Simulation summary

According to r2SCAN+SOC, Sc2CuGa8 (P4/mmm) (remark: doubtful: it includes the strain energy of another functional's geometry) has a formation energy per atom of -0.4 eV/atom.